[MS-B86bl] Fe₄Co₃, (001)-oriented film, thickness ≈ 10 Å, indexed as {100} in the underlying cubic cell, Cr substituted for the outermost Fe: electron work function = 4.02 eV
[DFT (PBEsol)] ordered In₀.₅Al₀.₅P₀.₅Sb₀.₅ in P2₁/m, (001) facet, 9.7 Å thin film (remark: doubtful): electron work function = 4.28 eV
[r2SCAN meta-GGA] Mo₃InS₃ in P6₃/m, (0001) facet, 8.8 Å thin film: electron work function = 4.56 eV
[HSE12s] LaZn₅Ga₂ in Immm, (100) facet, 10.1 Å thin film: electron work function = 4.14 eV
[optB88-vdW] YRhZn, (101̄0)-oriented film, with a thickness of about 12 Å, orientation given in the ordered crystal's own axes: electron work function = 3.37 eV
[r2SCAN meta-GGA] TiMo₁₁ in Cmmm, (010) facet, 19.9 Å thin film: electron work function = 4.60 eV
[DFT (PBEsol)] FeRh5Ga4 in P4/mmm, (110) surface, 6.3 Å film: electron work function = 4.89 eV
[HSE06 hybrid DFT] In₈Se, (100)-oriented film, ≈11-Å-thick layer: electron work function = 3.89 eV